DFT results

r²SCAN+rVV10 run on Si0.5Ge0.5(100)-(2×1), with one F on each dimer atom, etch step (*Ge)(*Si)(*SiF)GeF + H(g) → (*Si)(*SiF)GeHF + *Ge• (H• breaking the Ge-Ge back bond), at a site with one Ge that starts bonded to F at 1.75, Si at 2.40, Si at 2.47 and Ge at 2.43 Å, whose 2.43 Å bond breaks, 1.22 nm² cell (remark: not checked against measurements; one random arrangement of the alloy) finished: reaction energy (from the separated reactants to the product) = -1.11 eV, reaction energy (from the separated reactants to the product, at the best site found) = -1.25 eV
r²SCAN+rVV10//rev-vdW-DF2 run on decomposition of SiH3N(CH3)2* to N(CH3)2* + SiH3* on C54-structured TiSi2(111) with Si termination and a precoverage of 8.8 Si/nm², simulation cell of 1.36 nm² in the surface plane (remark: not checked against measurements) finished: reaction energy (each species adsorbed separately) = -0.28 eV
optB88-vdW//rev-vdW-DF2 run on Ti(N(CH3)2)4* → Ti(N(CH3)2)3* + N(CH3)2* on the Si/Ti-terminated Ti5Si3(0001) surface (remark: this method puts whole depositions too far uphill; the program warned about an electronic state) finished: reaction energy (each species adsorbed separately) = -1.11 eV
r²SCAN+rVV10//rev-vdW-DF2 run on bond scission in CH3C(CH3)NCCH2* to give CH3CCH3* and CH2CN* on NiSi(010) with a mixed Ni–Si termination (axis convention b < a < c) (remark: not checked against measurements) finished: reaction energy (each species adsorbed separately) = -0.28 eV
r²SCAN on r²SCAN+rVV10 geometries run on a-SiC:H with 42 at.% H (modeled as Si40C44H60), reaction Si-C + HBr → Si-Br + H-C of one molecule with one Si-C bond, for one 1.89 Å Si–C bond giving a low product, where the attacked Si has 4 C nearest neighbours and the leaving C has 1 H and 3 Si at 84°, 113° and 116° to the bond (remark: the same calculation in r2SCAN+rVV10 missed its lab check on reaction energies; the glass is a bond-switching model) finished: reaction energy (from the free gas and the empty glass, negative if favourable) = -1.14 eV
RPBE//r²SCAN+rVV10 run on adsorbate-free AlN(10-10), etch step COF2(g) → COF (on 1 Al and 1 N) + F (on 1 Al), with the surface's Al-N formed, and Al-N parted (COF2 breaking its C-F bond), periodic slab with a lateral area of 0.93 nm² (remark: not checked against measurements; crowded by its periodic images) finished: reaction energy (from the separated reactants to the product) = -4.14 eV
RPBE//rev-vdW-DF2 run on HCOOH(ads) → HCO(ads) + OH(ads) on I-covered Mo(321), initial I coverage 5.4 atoms nm⁻², simulation cell of 1.11 nm² in the surface plane (remark: not checked against measurements; the layer rearranges into a higher form than its reference, and a lower one may exist) finished: reaction energy (each species adsorbed separately) = -1.53 eV
RPBE//r²SCAN+rVV10 run on clean adatom-covered Si(111)-(2×2) surface, reaction Si2Cl6(g) → SiCl3* + SiCl3* (dissociative adsorption; SiCl3 goes to the Si rest atom and SiCl3 to the Si adatom) at an adatom and the nearest rest atom (bare Si and bare Si), 1.54 nm² slab cell (remark: not checked against measurements) finished: reaction energy (from the separated reactants to the product) = -1.30 eV